Simulation summary

At the r2SCAN meta-GGA level, a free-standing 1.91 nm thick (100) film of titanium(III) nitride [Fm3̄m, cubic] (9 atomic layers, 300 K, current along [011]) (remark: not checked against measurements) shows a G_ball/W of 29.5 G₀/nm, an area-normalized ballistic conductance of 1.20 ×10¹⁵ S/m², a ballistic conductance per area normalized to the bulk value of 0.955 and a CRTA conductivity divided by the bulk value at identical τ of 0.930. At the r2SCAN meta-GGA level, a free-standing 1.07 nm thick (0001) film of elemental ruthenium [P6₃/mmc, hexagonal] (5 atomic layers, with 7.9 O atoms/nm² adsorbed in an ordered layer on the top face, 300 K, current along [11-20]) (remark: not checked against measurements) shows a conductance per unit width in the ballistic limit (Fermi energy shifted by -0.2 eV) of 16.6 G₀/nm, a conductance per unit width in the ballistic limit (Fermi energy shifted by -0.1 eV) of 16.2 G₀/nm, a conductance per unit width in the ballistic limit (Fermi energy shifted by +0.1 eV) of 18.6 G₀/nm and a conductance per unit width in the ballistic limit (Fermi energy shifted by +0.2 eV) of 19.1 G₀/nm.